DFT results

crystal; system; theory; min. d(H···O), H-bond with surface O-H as the donor [angstrom]; largest Ti-O bond length change upon adsorption [angstrom]; largest Ti-C bond length change upon adsorption [angstrom]; largest C-O bond length change upon adsorption [angstrom]
Ti(C5Me5)(OMe)3 adsorbed on α-cristobalite SiO2(101) with 4.9 single silanols per nm²; coverage 0.61 per nm², intact; r2SCAN+rVV10; 1.71; 0.096; -0.079; 0.033